Simulation summary

Q: What does DFT-r2SCAN give for HgAg₂GeSOTe₂ (P1, No. 1) (remark: doubtful: it relaxed to a cell whose proportions differ from the given one's by over 8%)?
A: The bulk modulus B_0 is 38 GPa.

Task: estimate the EAM (force field) result for AuPt (P4/mmm, No. 123).
Answer: bulk modulus B_0 198 GPa

Task: estimate the vdW-DF-C09 result for Pd₂SrP₄ (I4/mmm, No. 139).
Answer: bulk modulus B_0 101 GPa

Task: estimate the DFT-PBEsol result for Al₃InAs₂Sb₂ (Cmm2, No. 35).
Answer: bulk modulus B_0 58 GPa

Q: What does DFT-PBEsol give for Sc4RhPd2Au (R-3m)?
A: The bulk modulus B_0 is 127 GPa.

Q: What does PET-OMat-S (machine-learned potential) give for Hg₂Cd₃Te₅ (Imm2, No. 44)?
A: The bulk modulus B_0 is 33 GPa.

Q: What does DFT-PBEsol give for Pd4Au3Sn2 (C2/m)?
A: The bulk modulus B_0 is 164 GPa.

Q: What does MACE-MPA-0+D3(BJ) (machine-learned potential) give for Ba₄AsBr₅ (Immm, No. 71)?
A: The bulk modulus B_0 is 23 GPa.

Q: What does PET-OMat-S (machine-learned potential) give for CrIn2Se4 (Imma)?
A: The bulk modulus B_0 is 47 GPa.

Task: estimate the PET-OMAD-S (machine-learned potential) result for InGaAl4P6 (P1).
Answer: bulk modulus B_0 79 GPa

Task: estimate the SevenNet-l3i5 (machine-learned potential) result for GaIn₂P₂Sb (Cm, No. 8).
Answer: bulk modulus B_0 53 GPa

Task: estimate the MACE-MPA-0+D3(BJ) (machine-learned potential) result for Ti5Pt5Ge3Si2 (R3m).
Answer: bulk modulus B_0 184 GPa